formula, case, functional, remark, result
substitutional Au on the W site in amorphous W39Si23N38, site average, PBEsol on r2SCAN geometries, not checked against measurements; a learned potential made the glass, substitution energy relative to bulk Au and bulk W 1.06 eV
substitutional H on the Ti site 1.3 Å below the Si-terminated C49-TiSi2(021) surface, "axes a < c < b, H sits at the side of the vacancy, whose formation is included", RPBE on rescaled rev-vdW-DF2 geometries, "the same calculation in rev-vdW-DF2 missed its lab check on pure metals; the real surface would probably be partly covered by its own adatoms; metastable, as the impurity lies lower away from the site", "E_sub(H_Ti), references ½ H2 gas and solid Ti 2.93 eV; E_segr from a like site at 4.5 Å depth to this site (negative if exothermic) -0.77 eV"
substitutional Nb at a lattice site 0.7 Å below the stepped Mo(321) surface, -, BEEF-vdW on rescaled rev-vdW-DF2 geometries, the same calculation in rev-vdW-DF2 missed its lab check on pure metals, Nb-for-Mo substitution energy vs. solid niobium and molybdenum -0.47 eV; E_segr from a like site at 4.0 Å depth to this site (negative if exothermic) -0.10 eV
Zr in place of one Al atom 2.1 Å below the Al/Co-terminated CoAl(110) surface, -, RPBE on rescaled rev-vdW-DF2 geometries, the same calculation in rev-vdW-DF2 missed its lab check on pure metals, Zr-for-Al substitution energy vs. solid zirconium and aluminum 0.60 eV; E_segr from a like site at 4.1 Å depth to this site (negative if exothermic) -0.27 eV
H_Zr defect 1.1 Å beneath the Si-terminated (021) surface of ZrSi2, "axes c < a < b, H sits at the side of the vacancy, whose formation is included", RPBE on rescaled rev-vdW-DF2 geometries, "the same calculation in rev-vdW-DF2 missed its lab check on pure metals; metastable, as the impurity lies lower away from the site", "E_sub(H_Zr), references ½ H2 gas and solid Zr 4.02 eV; E_segr from a like site at 4.6 Å depth to this site (negative if exothermic) -0.42 eV"
Zn_Ni defect 4.3 Å beneath the Al-terminated (100) surface of NiAl, -, RPBE on rescaled rev-vdW-DF2 geometries, the same calculation in rev-vdW-DF2 missed its lab check on pure metals; the clean slab may be magnetic, "formation energy of substitutional Zn on the Ni site, referenced to solid Zn and ferromagnetic solid Ni 1.55 eV"
iodine replacing one silicon atom in the outermost layer of the (210) surface of TiSi terminated by silicon and titanium, "axes b < c < a, I relaxes off the site", r2SCAN+rVV10 on rescaled rev-vdW-DF2 geometries, the same calculation in rev-vdW-DF2 missed its lab check on pure metals, "reaction energy for substituting I for Si, consuming HI(g) and yielding ½ H2(g) and Si(s) -0.69 eV; E_segr from a like site at 5.0 Å depth to this site (negative if exothermic) -4.77 eV"
one Nb solute atom at a substitutional site 3.4 Å under the FM Ni(100) surface, -, BEEF-vdW on rescaled rev-vdW-DF2 geometries, the same calculation in rev-vdW-DF2 missed its lab check on pure metals, "formation energy of substitutional Nb on the Ni site, referenced to solid Nb and ferromagnetic solid Ni -0.68 eV; E_segr from a like site at 5.2 Å depth to this site (negative if exothermic) 0.01 eV"
substitutional P on the Ti site in amorphous TiSi, site average, DFT-r2SCAN, not checked against measurements; a learned potential made the glass, substitution energy relative to bulk P and bulk Ti 1.27 eV
In on Ta's site in amorphous TaB2, mean over sites, DFT-r2SCAN, not checked against measurements; a learned potential made the glass, substitution energy relative to bulk In and bulk Ta 3.99 eV
Ir_Ru in Ru(10-11) (site depth 4.4 Å), -, RPBE on rescaled rev-vdW-DF2 geometries, the same calculation in rev-vdW-DF2 missed its lab check on pure metals, Ir-for-Ru substitution energy vs. solid iridium and ruthenium -0.23 eV
substitutional Sn on the Ta site in amorphous Ta39Al14N47, site average, DFT-r2SCAN, not checked against measurements; a learned potential made the glass, substitution energy relative to bulk Sn and bulk Ta 3.06 eV
substitutional W on the Zr site in amorphous Cu50Zr50, site average, PBEsol on r2SCAN geometries, not checked against measurements; a learned potential made the glass; only 1 site gave a value, substitution energy relative to bulk W and bulk Zr 1.29 eV
Sn in place of one Mo atom 1.2 Å below the Si-terminated hexagonal MoSi2(10-11) surface, Sn relaxes off the site, BEEF-vdW on rescaled rev-vdW-DF2 geometries, the same calculation in rev-vdW-DF2 missed its lab check on pure metals, substitutional defect formation energy with chemical potentials from solid α-Sn and solid Mo 1.80 eV; E_segr from a like site at 4.6 Å depth to this site (negative if exothermic) -3.60 eV
Ge on Ru's site in amorphous Ru37Ta37N26, mean over sites, PBEsol on r2SCAN geometries, not checked against measurements; a learned potential made the glass; only 2 sites gave a value, substitution energy relative to bulk Ge and bulk Ru -0.41 eV
Pd substituting for one Si atom at a depth of 3.3 Å in Ni/Si-terminated NiSi(010), lattice parameters b < a < c, RPBE on rescaled rev-vdW-DF2 geometries, the same calculation in rev-vdW-DF2 missed its lab check on pure metals, Pd-for-Si substitution energy vs. solid palladium and silicon 0.84 eV; E_segr from a like site at 5.0 Å depth to this site (negative if exothermic) -0.52 eV